DFT results

Q: What does rev-vdW-DF2 give for orthorhombic MoSn3Se8 [#25]?
A: The mass density is 6.163 g/cm^3, the mean distance to the closest neighbouring atom is 2.690 Å, the lattice parameter along the a axis is 3.708 Å, the b is 11.73 Å, the unit-cell parameter c is 6.716 Å and the Sn-site bond length averaged over the 6 nearest neighbours is 2.831 Å.

Q: What does r2SCAN meta-GGA give for Cd4SeTe3 [P4/mmm]?
A: The mass density is 6.995 g/cm^3, the mean distance to the closest neighbouring atom is 2.918 Å, the lattice parameter along the a axis is 4.243 Å, the unit-cell parameter c is 12.02 Å and the Cd-site bond length averaged over the 6 nearest neighbours is 3.002 Å.

Task: estimate the GGA-PBE result for tetragonal AlRuLa2O6 [#123].
Answer: mass density 7.033 g/cm^3, mean distance to the closest neighbouring atom 2.080 Å, lattice parameter along the a axis 3.902 Å, unit-cell parameter c 7.783 Å and Ru-site bond length averaged over the 6 nearest neighbours 1.979 Å

Task: estimate the r2SCAN meta-GGA result for cubic HgY [#221] ((001) in-plane biaxial strain of +1%).
Answer: mass density 9.361 g/cm^3, mean distance to the closest neighbouring atom 3.219 Å, minimum first-shell coordination distance d_min of Y 3.219 Å, maximum first-shell bond length around yttrium 3.219 Å and lattice strain perpendicular to the (001) planes -1.124 %